Simulation summary

MgYSe2 (No. 160)
functional: r2SCAN meta-GGA
R(450 nm): 20 %
R(550 nm): 30 %
R(633 nm): 29 %
R(650 nm): 29 %

Au2Ag (No. 164)
functional: r2SCAN meta-GGA
principal component of the electric field gradient at the silver site: 2.34 ×10²¹ V/m²
silver electric field gradient (EFG) asymmetry parameter: 0.00

NaAg2TcF8 (P2/m)
functional: r2SCAN+rVV10
average volume of sodium atoms by Bader partitioning: 8.7 Å3
average volume of silver atoms by Bader partitioning: 17.4 Å3
average volume of technetium atoms by Bader partitioning: 10.4 Å3
average volume of fluorine atoms by Bader partitioning: 14.4 Å3

ZrNi4Cu3O12 (No. 204)
functional: r2SCAN+U
logarithmic derivative of the magnetic moment with respect to volume: 1.04
modulus of hydrostatic compression: 222 GPa

Na4O(CO3) (P1)
functional: r2SCAN shifted to the HSE06 gap
n(0): 1.53
high-frequency dielectric constant ε∞: 2.34
real part of the complex refractive index at 589 nm: 1.56
long-wavelength refractive-index anisotropy: 0.132
Δn(589 nm): 0.145
constringence: 21

CsLiSeO3·2H2O (No. 8)
functional: r2SCAN meta-GGA
principal component of the electric field gradient at the cesium site: 10.1 ×10²¹ V/m²
cesium electric field gradient (EFG) asymmetry parameter: 0.28
Cs quadrupolar coupling magnitude: 0.835 MHz
max. NQR freq. (Cs): 0.178 MHz
principal component of the electric field gradient at the lithium site: 0.072 ×10²¹ V/m²
lithium electric field gradient (EFG) asymmetry parameter: 0.28

YSc2Cu (Pnma)
functional: r2SCAN meta-GGA
mean atomic volume: 23.3 Å³/atom

NbBaS3 (No. 221)
functional: r2SCAN meta-GGA
R(450 nm): 46 %
R(550 nm): 34 %
R(633 nm): 24 %
R(650 nm): 24 %

In3TeSe3 (No. 148)
functional: r2SCAN+rVV10
real part ε1 of the complex permittivity for 633 nm light: 7.9
ε″(633 nm): 6.5

Pt12Pd3Ir (No. 123)
functional: r2SCAN meta-GGA
mean atomic volume: 15.1 Å³/atom

Ga4Cu4La3 (No. 71)
functional: r2SCAN meta-GGA
lanthanum 5d occupation number per atom: 2.1
mean energy of the filled lanthanum 5d states measured from the Fermi level: -2.14 eV
lanthanum 4f occupation number per atom: 0.2
mean energy of the filled lanthanum 4f states measured from the Fermi level: -1.53 eV
copper 3d occupation number per atom: 9.7
mean energy of the filled copper 3d states measured from the Fermi level: -3.23 eV

Ti3PtS8 (No. 166)
functional: r2SCAN+rVV10
platinum 5d occupation number per atom: 8.2
DOS-weighted average of E − E_VBM over occupied Pt 5d states: -4.49 eV
titanium 3d occupation number per atom: 2.6
DOS-weighted average of E − E_VBM over occupied Ti 3d states: -3.24 eV
sulfur 3p occupation number per atom: 4.5
DOS-weighted average of E − E_VBM over occupied S 3p states: -2.98 eV

SrBa2Ge2 (No. 15)
functional: r2SCAN meta-GGA
mean Bader charge on barium atoms: 1.13 e
mean Bader charge on strontium atoms: 1.25 e
mean Bader charge on germanium atoms: -1.76 e

C24H22N2O22V2 (No. 2)
functional: r2SCAN+rVV10
V quadrupolar coupling magnitude: 9.70 MHz
max. NQR freq. (V): 2.08 MHz

Pt12CrV3 (No. 123)
functional: r2SCAN meta-GGA
vanadium 3d occupation number per atom: 3.7
mean energy of the filled vanadium 3d states measured from the Fermi level: -2.24 eV
chromium 3d occupation number per atom: 4.9
mean energy of the filled chromium 3d states measured from the Fermi level: -1.96 eV
platinum 5d occupation number per atom: 8.9
mean energy of the filled platinum 5d states measured from the Fermi level: -3.85 eV

In2ZnCu2S5 (No. 8)
functional: r2SCAN meta-GGA
energy separation between the two highest valence bands: 0.18 eV